DFT results

V3B2 (space group P4/mbm) | SevenNet-0 (machine-learned potential) | ΔE$_{f}$: -0.74 eV per atom; vs observed: formation enthalpy -72.6 kcal/mol, or -0.63 eV/atom (298 K)
AsCdGaS (space group R3m) | PET-MAD-S 1.6 (machine-learned potential) | ΔE$_{f}$: -0.62 eV per atom
AgSn$_{2}$ (space group Fm$\bar{3}$m) | HSE | frequency of the lowest Γ-point optical mode (negative values denote imaginary frequencies): 86.54 cm-1
Ag2TeBr6 (space group R-3), on the lattice of Ag2TeCl6 | r²SCAN+D3(BJ) | calculated band gap: 1.99 eV
ordered In$_{0.5}$Ga$_{0.5}$AlO$_{3}$ (space group R3m) | r²SCAN | calculated minimum vertical band gap: 3.106 eV
BeCd$_{3}$SeTe$_{3}$ (space group Amm2) | MS2 (remark: doubtful: it includes the strain energy of another functional's geometry) | ΔE$_{f}$: -0.43 eV per atom
NbCo3Al2 (space group P4/mmm), at 20 GPa | HSE | calculated band gap: 0.00 eV
CaO$_{3}$Sr$_{2}$ (space group P$\bar{3}$m1) | GGA-PBEsol | bulk modulus K: 100 GPa